Calculated properties

Task: estimate the transition-state theory on r2SCAN+rVV10 (no better than guessing on published processes) result for the initial uptake of tetrakis(dimethylamido)hafnium after the inhibitor trimethoxy(propyl)silane (100 Pa; a layer with a one-molecule gap in each cell wherever it stays) on pristine W(110) against hydroxylated m-ZrO₂(1̄11) carrying 4.5 μ-OH per nm² (precursor supplied at 10 Pa) (remark: this method missed its lab check on sticking probabilities; first steps on ideal surfaces, not a film's selectivity; this approach missed its lab check on selectivity; uptake on ZrO2 may be too low).
Answer: log10 of the uptake rate on W(110) over that on ZrO2 (150 °C) 0.0